{"compound": "substitutional Li on the Ta site in amorphous Ta75Si25", "system": "mean over sites", "method": "PBEsol on r²SCAN geometries", "remark": "not checked against measurements; a learned potential made the glass", "substitution energy (against bulk Li and bulk Ta) [eV]": 0.85}
{"compound": "Mg in place of one Si atom 5.4 Å below the Si-terminated C49-TiSi2(021) surface", "system": "axes a < c < b", "method": "r²SCAN+rVV10 on rescaled rev-vdW-DF2 geometries", "remark": "the same calculation in rev-vdW-DF2 missed its lab check on pure metals; the real surface would probably be partly covered by its own adatoms", "substitution energy (Mg taken from solid Mg, Si returned to solid Si) [eV]": 1.26}
{"compound": "substitutional P on the W site in amorphous Ta40W35Si25", "system": "mean over sites", "method": "PBEsol on r²SCAN geometries", "remark": "not checked against measurements; a learned potential made the glass; only 2 sites gave a value", "substitution energy (against bulk P and bulk W) [eV]": -0.65}
{"compound": "Zn substituting for one Ni atom 1.7 Å beneath the (100) surface of ferromagnetic Ni", "method": "r²SCAN+rVV10 on rescaled rev-vdW-DF2 geometries", "remark": "the same calculation in rev-vdW-DF2 missed its lab check on pure metals", "substitution energy (Zn taken from solid Zn, Ni returned to ferromagnetic solid Ni) [eV]": -0.32, "segregation energy (from the like site 5.2 Å deep, negative if this site is favored) [eV]": 0.09}
{"compound": "Rh substituting for one Si atom at a depth of 5.6 Å in Si-terminated ZrSi2(021)", "system": "axes c < a < b", "method": "RPBE on rescaled rev-vdW-DF2 geometries", "remark": "the same calculation in rev-vdW-DF2 missed its lab check on pure metals", "substitution energy (Rh taken from solid Rh, Si returned to solid Si) [eV]": 0.89}
{"compound": "substitutional Ir at the Si site 4.4 Å below the Co/Si-terminated CoSi(100) surface", "method": "BEEF-vdW on rescaled rev-vdW-DF2 geometries", "remark": "the same calculation in rev-vdW-DF2 missed its lab check on pure metals; the clean slab may be magnetic", "substitution energy (Ir taken from solid Ir, Si returned to solid Si) [eV]": 2.52}
{"compound": "Hf_Mo in the outermost atomic layer of Mo(100)", "method": "RPBE on rescaled rev-vdW-DF2 geometries", "remark": "the same calculation in rev-vdW-DF2 missed its lab check on pure metals", "substitution energy (Hf taken from solid Hf, Mo returned to solid Mo) [eV]": -1.05, "segregation energy (from the like site 4.6 Å deep, negative if this site is favored) [eV]": -1.05}
{"compound": "substitutional In on the W site in amorphous Ru46W28N26", "system": "mean over sites", "method": "DFT (r2SCAN)", "remark": "not checked against measurements; a learned potential made the glass; only 2 sites gave a value", "substitution energy (against bulk In and bulk W) [eV]": 1.26}